Computed values

We ran r²SCAN on TiNbSi<sub>2</sub> (Immm, No. 71) (-2.4% strain applied along the [010] axis) and found that its electronic density of states near the Fermi level (within about 0.2 eV) is 0.478 states/eV per atom and its Fermi-surface average of v<sub>F</sub> is 5.602 10⁵ m/s. We ran r²SCAN+SOC on delta′-NbN (P63/mmc) and found that its electronic density of states near the Fermi level (within about 0.2 eV) is 0.183 states/eV per atom and its Fermi-surface average of v<sub>F</sub> is 4.542 10⁵ m/s. When MoIr (P-6m2, No. 187) is calculated with PBEsol+SOC, the electronic density of states near the Fermi level (within about 0.2 eV) is 0.767 states/eV per atom and the Fermi-surface average of v<sub>F</sub> is 5.718 10⁵ m/s. When Sr2HfRuO6 (strontium hafnium ruthenium oxide) (I4/m, no. 87) is calculated with optB88-vdW, the electronic density of states near the Fermi level (within about 0.2 eV) is 0.277 states/eV per atom, the spin polarization near E<sub>F</sub> is -95.16 % and the largest local magnetic moment (spin contribution) is 1.383 Bohr magnetons.